First-principles data

According to r2SCAN0, a neutral Te vacancy (site 3 of 3) in Ge8S3Te5 (space group Cm) (32-atom cell) (remark: doubtful) has a computed maximum bandgap in the neighbourhood of the Fermi energy of 1.368 eV and a computed highest occupied to lowest unoccupied eigenvalue gap of 1.368 eV.
At the SOGGA level, Ge6SnSe8 (space group R-3) shows a hole conductivity effective mass (directional harmonic mean) of 0.827 m_0.
According to DFT (PBEsol), Sn2Hg2Ag4SeS7 (space group P1) has a computed band-gap energy of 0.00 eV.
According to DFT (PBEsol), a Ni-for-Ag substitution in SnMnAgSe4 (space group Imma) (1-in-4 replacement) (remark: doubtful) has a density of states N(E) averaged over approximately EF ± 0.4 eV of 0.476 states/eV per atom, a spin polarisation in the vicinity of the Fermi level of 0.98 %, a total magnetization of the cell of 10.39 μ_B and a maximum local spin moment of 3.073 μ_B.
At the r2SCAN meta-GGA level, the (100) surface of Sr2Ti2AsSbOF2 (space group I4mm) (6.1 Å film) shows a mean nearest-neighbour distance of 2.326 Å, a geometric slab thickness excluding atomic radii of 4.299 Å and a shortest interatomic contact of 1.944 Å.
At the r2SCAN meta-GGA level, In4Ag (space group I4/mmm) (remark: doubtful) shows a density of states N(E) averaged over approximately EF ± 0.2 eV of 0.359 states/eV per atom.
At the r2SCAN meta-GGA level, RuNiCaGe2(100) surface (space group I-4m2) (slab thickness = 4.0 Å) shows a vacuum work function of 4.38 eV.
According to HSE06 hybrid DFT, InPt4NiFe2 (space group Fmmm) (remark: doubtful: it includes the strain energy of another functional's geometry) has an alloy formation enthalpy from the Pmmm parent compounds Fe3Pt4In and Ni3Pt4In of -28.54 meV atom⁻¹.
At the HSE06 hybrid DFT level, a Cu-for-Ir substitution in BiIrTi6 (space group Pm-3) (1-in-4 replacement) shows a substitution energy E_sub of 2.55 eV.
At the rVV10 level, neutral antisite Ta on the Nb sublattice (site 2 of 2) in WNb2TaS8 (space group R3m) (pure-element reservoirs, 36-atom supercell) shows an E_form of 0.03 eV.
According to vdW-DF3-opt2, a neutral vacant Zn site in AlZn2AgSc4 (space group R-3m) (pure-element reservoirs, 32-atom supercell) (remark: doubtful: it includes the strain energy of another functional's geometry) has an E_form of 1.70 eV.
At the M06-SX level, Ir2SrP2 (space group P32) shows a computed maximum bandgap in the neighbourhood of the Fermi energy of 0.966 eV and a computed highest occupied to lowest unoccupied eigenvalue gap of 0.966 eV.
According to r2SCAN meta-GGA, ZrScSe3 (space group P-6c2) has an E_f of -1.74 eV atom⁻¹.
At the HSE06 hybrid DFT level, RhLaCa2(110) surface (space group Cmcm) (slab thickness = 3.7 Å) shows a density of states N(E) averaged over approximately EF ± 0.2 eV of 0.673 states/eV per atom.
According to r2SCAN+rVV10, the (001) surface of Ba2ScO4 (space group I4/mmm) (6.6 Å film) has a surface energy of 0.68 J/m².
At the HSE06 hybrid DFT level, Al2In3P5(010) surface (space group Cm) (slab thickness = 4.0 Å) shows a mean nearest-neighbour distance of 2.357 Å, a geometric slab thickness excluding atomic radii of 2.586 Å and a shortest interatomic contact of 2.287 Å.
At the HSE06+D3(BJ) level, Sb2AsS2 (space group C2/m) shows a computed maximum bandgap in the neighbourhood of the Fermi energy of 0.632 eV and a computed highest occupied to lowest unoccupied eigenvalue gap of 0.632 eV.
At the TM level, Ag10ScMg (space group Imm2) (remark: doubtful: it includes the strain energy of another functional's geometry) shows an E_f of -0.08 eV atom⁻¹.
At the DFT (PBEsol) level, a neutral vacant La site in Sn4Au3AgLa2 (space group P-4m2) (pure-element reservoirs, 30-atom supercell) shows an E_form of 3.63 eV.
At the DFT (PBEsol) level, TaTi8 (space group I4/mmm) shows a density of states N(E) averaged over approximately EF ± 0.2 eV of 1.585 states/eV per atom.
According to DFT (PBEsol), a Li-for-Ag substitution in Zn3AgBa2 (space group Fmmm) (1-in-4 replacement) has a substitution energy E_sub of 0.56 eV.
At the r2SCAN meta-GGA level, a neutral vacant Sb site in Ir2La5Sb (space group Fmmm) (supercell size: 32 atoms) shows a density of states N(E) averaged over approximately EF ± 0.4 eV of 0.888 states/eV per atom.
At the DFT (PBEsol) level, neutral antisite Hf on the W sublattice (site 1 of 2) in TiW2HfO8 (space group Imm2) (pure-element reservoirs, 36-atom supercell) shows an E_form of -4.76 eV.
According to DFT (PBEsol), K2AuI2Br3 (space group P1) has an alloy formation enthalpy from the C2/m parent compounds K2AuI5 and K2AuBr5 of -1.161 meV atom⁻¹.